vdW-DF-C09 run on ScNi₂Ge₂ (I4/mmm) finished: density of states within about 0.2 eV of the Fermi level = 0.755 states/eV per atom
DFT-r2SCAN run on B1 NaCl finished: calculated widest gap near the Fermi level = 6.042 eV, calculated gap between filled and empty levels = 6.042 eV [lab value: band gap 9.0 eV (approximate, optical absorption)]
DFT-HSE06 run on ordered Sn₀.₅Ge₀.₅ (P4̄m2), P_{Ge} center (next to 2 Ge and 2 Sn), 1 in 16 (remark: doubtful) finished: substitution energy = 0.40 eV
HISS run on BaY₃Ru (Pmma), (001) surface, 6.6 Å film (remark: doubtful: it includes the strain energy of another functional's geometry) finished: surface energy = 0.55 J/m²
DFT (LDA) run on Zr₂Mn₃Ge₄ (Fmmm) (remark: doubtful: it includes the strain energy of another functional's geometry) finished: energy of formation = -0.45 eV per atom
OFR2 run on CrRu₃Al₂ (Cmmm) finished: net moment = 0.15 μB per atom
DFT-r2SCAN run on Sc2TiGa9 (P4/mmm), neutral Ti-on-Ga antisite (site 3 of 4), 24-atom cell finished: density of states within about 0.4 eV of the Fermi level = 0.462 states/eV per atom
DFT-PBEsol run on TaMoSi (Pnma), (100) surface, 6.8 Å film finished: work function = 3.81 eV
DFT-HSE06 run on ordered Mg₀.₄Cd₀.₆S₀.₄Se₀.₆ (Cm), (010) surface, 6.3 Å film finished: electron affinity = 3.48 eV
r2SCAN+rVV10 run on Nb7C3N4 (P-6m2) finished: energy of formation = -0.95 eV per atom
PET-OMat-S (machine-learned potential) run on Sc4PdAg3 (P4/mmm) finished: lowest optical phonon at the zone centre (negative if imaginary) = 55.77 cm⁻¹
DFT-HSE06 run on ScAg₃As₂O₈ (C2/m) finished: calculated widest gap near the Fermi level = 2.732 eV, calculated gap between filled and empty levels = 2.732 eV
vdW-DF2 run on Cd5ZnS4Se2 (Cm), neutral Cd vacancy (site 2 of 5), 24-atom cell (remark: doubtful: the moment doesn't fit the electron count, so bands are partly filled on this k-mesh) finished: calculated widest gap near the Fermi level = 0.744 eV, calculated gap between filled and empty levels = 0.000 eV
DFT-r2SCAN run on ordered PbSnS₁.₅Te₀.₅ (P1̄), (100) surface, 13.8 Å film (remark: doubtful: the cells may differ in a second way, such as a distortion that only some of them made, so their differences needn't come from the stated change) finished: surface energy = 0.23 J/m²
rVV10 run on CoCuF6 (C2/m), Ag substituting for Cu, 1 in 4 (remark: doubtful: the cells may be in different spin or electronic states, so their differences needn't come from the stated change) finished: net spin moment of the cell = 12 μB
DFT-HSE06 run on KCeSiS₄ (P2₁/m), N_{S} center (site 2 of 3), 12.5% N finished: calculated gap between filled and empty levels = 2.003 eV, net spin moment of the cell = 1 μB, largest spin moment on one atom = 0.976 μB
HSE06+D3(BJ) run on W₂VMoS₂Te₅Se (P1) finished: density of states within about 0.4 eV of the Fermi level = 0.272 states/eV per atom
N12 run on Zn₇Ga₃ (P1̄) finished: density of states within about 0.4 eV of the Fermi level = 0.271 states/eV per atom
DFT-HSE06 run on Sr₂Cu₂CoO₂Se₂ (I4/mmm) finished: largest spin moment on one atom = 2.608 μB
rMS-RPBEl run on ordered Mg₀.₅Cd₀.₅S₀.₇₅Se₀.₂₅ (P4/mmm) (remark: doubtful: the gap is so narrow that the bands may be crossed or inverted) finished: calculated band gap = 0.14 eV
DFT-r2SCAN run on Ta₂IrB₂ (P4/mbm), Ir_{Ta}⁰ center, 30-atom cell finished: density of states within about 0.4 eV of the Fermi level = 0.406 states/eV per atom
DFT-r2SCAN run on ScPd7Ga2 (I4/mmm), (100) surface, 8.0 Å film finished: mean distance to the nearest neighbour = 2.544 Å, distance between the film's outermost nuclei = 6.164 Å, shortest distance between two atoms = 2.479 Å
DFT-r2SCAN run on ilmenite-type ZnSiO₃, Fe_{Zn} center, 1 in 8 finished: lattice constant a = 4.748 Å, lattice constant c = 13.81 Å, mean distance from the doped site to its 3 nearest neighbours = 2.021 Å, change in volume per atom = 0.313 %
DFT-PBEsol run on Ti₄Co₅Ag (P4/mmm), (101) surface, 11.7 Å film finished: surface energy = 2.54 J/m²
HSE12s run on PdAu2Sn6 (C2/m), (100) surface, 20.2 Å film finished: work function = 4.39 eV
DFT-r2SCAN run on Sc₄InAl₂N₇ (R3̄m), Zn_{Al} center, 25% Zn (remark: doubtful: the cells may differ in a second way, such as a distortion that only some of them made, so their differences needn't come from the stated change) finished: change in volume per atom = 2.588 %
DFT-PBEsol run on CaMg8Cu4 (C2/m) finished: density of states within about 0.4 eV of the Fermi level = 0.443 states/eV per atom
DFT-r2SCAN run on Ni₂GaO₄ (I4₁/amd), Al_{Ga} center, 1 in 4 finished: density of states within about 0.4 eV of the Fermi level = 0.408 states/eV per atom, spin polarisation near the Fermi level = 94.38 %, net spin moment of the cell = 12 μB, largest spin moment on one atom = 1.368 μB
DFT-r2SCAN run on HfRhGe (P6̄2m) finished: volume = 16.3 Å³ per atom
PET-OMat-S (machine-learned potential) run on Ca₂Pd₃Ag (R3̄m), V_{Pd}⁰ center, 24-atom cell, from the pure elements finished: defect formation energy = 1.77 eV
r2SCAN+SOC run on LiYMo₃O₈ (P3m1), S_{O} center (next to 1 Li), 1 in 24 finished: calculated widest gap near the Fermi level = 1.579 eV, calculated gap between filled and empty levels = 1.579 eV
HSEsol run on GdSI (Pmmn), freestanding sheet, 1 layer finished: ionization potential = 7.28 eV